Simulation summary

Si at the Σ9 symmetric tilt grain boundary with [1-10] tilt axis and (114) habit plane in fcc Rh (1.23 nm² per solute atom) was studied in PBEsol (remark: the same calculation in r2SCAN missed its lab check), where its solute segregation energy to the lowest-energy site from a substitutional site in bulk Rh (negative if bound) equals -0.42 eV.
phosphorus at the coincidence-lattice interface of rhodium (111) with the titanium-terminated (111) face of TiN (Rh-site substitutional solute 1.2 Å off the interface plane, 1 solute per 1.00 nm², 16:13 surface-cell ratio, 13.9° in-plane rotation, TiN under -0.4% and -0.4% strain) was studied in r2SCAN (remark: not checked against measurements; an idealized interface, with no sites tried inside the TiN), where its energy change on moving the solute from a substitutional site in bulk Rh to the segregation site equals -0.62 eV.
Cu at the coincidence interface of Rh(111) with Si-terminated 3C-SiC(111) (one solute atom per 0.75 nm², matched at 4:3 surface cells, rotated by 30°, SiC strained by 0.7% and 0.7%) was studied in r2SCAN (remark: not checked against measurements; an idealized interface, with no sites tried inside the SiC), where its solute segregation energy to the lowest-energy site from a substitutional site in bulk Rh (negative if bound) equals -0.24 eV.
Within r2SCAN, Al at the coincidence interface of Rh(111) with bcc Ta(110) (substituting on the most open Rh site, one solute atom per 0.75 nm², matched at 6:5 surface cells, rotated by 19.5°, Ta strained by -0.4% and -2.4%) (remark: not checked against measurements; an idealized interface, with no sites tried inside the Ta) is found to have an energy change on moving the solute from a substitutional site in bulk Rh to the segregation site of 0.81 eV.